We ran DFT (r2SCAN) on Al at the Σ13 (510)[001] symmetric tilt grain boundary in fcc Cu (1.02 solute atoms per nm²) (remark: this method missed its lab check) and found that its segregation energy from its most stable site in bulk Cu (negative if bound) (most stable site) is -0.18 eV.